Computed values

* α-cristobalite SiO2(101) with 4.9 single silanols per nm², etch step (*CH2)SiF2(CH3) + HF(g) → *CH3 + SiF3(CH3)(g) (HF breaking the last Si-C back bond), 1.63 nm² cell: transition-state theory on rev-vdW-DF2//r²SCAN+rVV10 (remark: r2SCAN+rVV10 missed its lab check on barriers) common logarithm of the rate in s⁻¹ per empty site for crossing the barrier from the gas at 1 Torr and 25 °C -17.3, common logarithm of the rate in s⁻¹ per empty site for crossing the barrier from the gas at 1 Torr and 250 °C -8.7, common logarithm of the rate in s⁻¹ per empty site for crossing the barrier from the gas at 1 Torr and 600 °C -4.1, log₁₀[k(25 °C)/s⁻¹] for reaction from the adsorbed complex -16.2, log₁₀[k(250 °C)/s⁻¹] for reaction from the adsorbed complex -3.9, log₁₀[k(600 °C)/s⁻¹] for reaction from the adsorbed complex 2.7
* otherwise Br-covered Si(001)-2×1, reaction SiHCl3(g) → SiHCl2* + Cl* (dissociative adsorption) at the two atoms of one dimer (bare Si and bare Si), 2.36 nm² cell: transition-state theory on RPBE//r²SCAN+rVV10 (remark: r2SCAN+rVV10 missed its lab check on barriers) lg(r/s⁻¹) per free surface site, gas → TS, 1 Torr, 400 °C -5.4, lg(r/s⁻¹) per free surface site, gas → TS, 1 Torr, 600 °C -3.9, lg(r/s⁻¹) per free surface site, gas → TS, 1 Torr, 800 °C -2.9, lg(r/s⁻¹) per free surface site, gas → TS, 1 Torr, 1000 °C -2.2
* (100)-oriented Si0.5Ge0.5 with a 2×1 surface whose dimer atoms each carry one H, etch step (*Ge)(*GeH)(*Si)SiH + HCl(g) → (*GeH)(*Si)SiHCl + *GeH (HCl breaking the Si-Ge back bond), at the Si that starts bonded to H at 1.49, Si at 2.36, Ge at 2.40 and Ge at 2.45 Å, whose 2.40 Å bond breaks, 1.22 nm² cell: transition-state theory on rev-vdW-DF2//r²SCAN+rVV10 (remark: r2SCAN+rVV10 missed its lab check on barriers; a lower path may exist; one random arrangement of the alloy) common logarithm of the rate in s⁻¹ per empty site for crossing the barrier from the gas at 1 Torr and 25 °C -14.2, common logarithm of the rate in s⁻¹ per empty site for crossing the barrier from the gas at 1 Torr and 250 °C -6.8, common logarithm of the rate in s⁻¹ per empty site for crossing the barrier from the gas at 1 Torr and 600 °C -2.7, log₁₀[k(25 °C)/s⁻¹] for reaction from the adsorbed complex -8.1, log₁₀[k(250 °C)/s⁻¹] for reaction from the adsorbed complex 0.5